Simulation summary

Compound & Method & Remark & 298 K reaction enthalpy [eV] \\
\hline
reaction Mo((CH3)3CN)2Cl2(g) + 2/3 BH3(g) → Mo(s) + 2 CH3C(CH2)CH3(g) + 2/3 BCl3(g) + 2 H2(g) + N2(g) & ωB97M(2) with measured sublimation enthalpies & the same calculation in ωB97M-V missed its lab check & 0.25 \\